{"formula": "ionizing electron–SnCl2(AsH3) collision in the gas phase that yields the SnCl2 cation, a neutral AsH3 fragment and 2 free electrons", "xc": "r2SCAN-D4//ωB97X-D3(BJ)", "remark": "not checked against measurements", "thermochemical reaction threshold ΔE(0 K) [eV]": 10.18}
{"formula": "the gas-phase dissociative ionization e⁻ + BH2(NMe2) → BH(NMe2) + H⁺ + 2 e⁻", "xc": "PBE0-D3(BJ)//ωB97X-D3(BJ)", "remark": "not checked against measurements", "thermochemical reaction threshold ΔE(0 K) [eV]": 17.98}
{"formula": "gas-phase dissociative ionization e⁻ + TaCl3(NMe2) → TaCl2(NMe2)⁺ + Cl + 2 e⁻", "xc": "r2SCAN-D4//ωB97X-D3(BJ)", "remark": "not checked against measurements", "thermochemical reaction threshold ΔE(0 K) [eV]": 11.03}
{"formula": "the gas-phase dissociative ionization e⁻ + Ta(NtBu)(NEtMe) → Ta(NtBu)⁺ + NEtMe + 2 e⁻", "xc": "r2SCAN-D4//ωB97X-D3(BJ)", "remark": "not checked against measurements; a ground state's spin is unsure", "thermochemical reaction threshold ΔE(0 K) [eV]": 10.38}
{"formula": "gas-phase ion-pair formation e⁻ + SeHPh → SeH⁻ + Ph⁺ + e⁻", "xc": "CCSD(T)//ωB97X-D3(BJ)", "remark": "not checked against measurements", "thermochemical reaction threshold ΔE(0 K) [eV]": 9.29}
{"formula": "appearance of Al⁺ from gas-phase AlS under electron impact (co-products: S + 2 e⁻)", "xc": "r2SCAN-D4//ωB97X-D3(BJ)", "remark": "not checked against measurements", "thermochemical reaction threshold ΔE(0 K) [eV]": 10.56}
{"formula": "the gas-phase dissociative electron attachment e⁻ + SnCl2(OiPr) → SnCl2 + OiPr⁻", "xc": "ωB97M-V//ωB97X-D3(BJ)", "remark": "not checked against measurements", "thermochemical reaction threshold ΔE(0 K) [eV]": -0.34}
{"formula": "gas-phase ion-pair formation e⁻ + GeMe3(OH) → GeMe3⁺ + OH⁻ + e⁻", "xc": "PBE0-D3(BJ)//ωB97X-D3(BJ)", "remark": "not checked against measurements", "thermochemical reaction threshold ΔE(0 K) [eV]": 9.09}
{"formula": "gas-phase ion-pair formation e⁻ + IrCp(CO)(NMe3) → IrCp(CO)⁻ + NMe3⁺ + e⁻", "xc": "PBE0-D3(BJ)//ωB97X-D3(BJ)", "remark": "not checked against measurements", "thermochemical reaction threshold ΔE(0 K) [eV]": 7.67}
{"formula": "dissociative ionization of gaseous SnOF into SnF + O⁺ + 2 e⁻ by electron impact", "xc": "CCSD(T)//ωB97X-D3(BJ)", "remark": "not checked against measurements", "thermochemical reaction threshold ΔE(0 K) [eV]": 16.90}
{"formula": "gas-phase dissociative ionization e⁻ + Ta(NtBu)(NH2)3 → Ta(NH2)3 + NtBu⁺ (rearranged) + 2 e⁻", "xc": "ωB97M-V//ωB97X-D3(BJ)", "remark": "not checked against measurements", "thermochemical reaction threshold ΔE(0 K) [eV]": 12.05}
{"formula": "gas-phase ion-pair formation e⁻ + i-C3F7CN → i-C3F7⁺ + CN⁻ + e⁻", "case": "parent molecule: heptafluoroisobutyronitrile", "xc": "ωB97M-V//ωB97X-D3(BJ)", "remark": "not checked against measurements", "thermochemical reaction threshold ΔE(0 K) [eV]": 10.65}